DFT results

RPBE predicts that a (001)-oriented CuZr2Ge2 surface (space group C2/m, monoclinic) (slab: large) has an adsorption energy of O by RPBE of -1.22 eV, an adsorption energy of H2O by RPBE of -0.52 eV and an adsorption energy of O less that of H2O by RPBE of -0.69 eV.

RPBE gives a (20-1)-oriented Mn3As2 surface (space group C2/m, monoclinic) an adsorption energy of O by RPBE of -0.32 eV.

RPBE predicts that the (110) surface of Fe5Co3 (space group Im-3m) has an adsorption energy of O by RPBE of -0.51 eV, an adsorption energy of C by RPBE of 1.68 eV and an adsorption energy of C less that of O by RPBE of 2.18 eV.

RPBE predicts that a (010)-oriented GaRh3Mg2 surface (space group Cmmm, orthorhombic) has an adsorption energy of O by RPBE of -0.01 eV, an adsorption energy of CO by RPBE of -1.93 eV and an adsorption energy of O less that of CO by RPBE of 1.92 eV.

RPBE predicts that a (100)-oriented Co3Mn5 surface (space group Cmmm, orthorhombic) has an adsorption energy of O by RPBE of -1.05 eV, an adsorption energy of C by RPBE of 1.11 eV and an adsorption energy of C less that of O by RPBE of 2.16 eV.

RPBE gives a (001)-oriented GaPdNi3La surface (space group P2/m, monoclinic) an adsorption energy of O by RPBE of -1.47 eV, an adsorption energy of OH by RPBE of -1.36 eV and an adsorption energy of O less that of OH by RPBE of -0.11 eV.

RPBE gives RhNbSi (space group Pnma, orthorhombic) (remark: −1.91 eV on another face) an adsorption energy of O by RPBE of -1.254 eV.

RPBE gives a (100)-oriented GaFe3Si2 surface (space group P212121, orthorhombic) (slab: large) an adsorption energy of O by RPBE of -0.417 eV.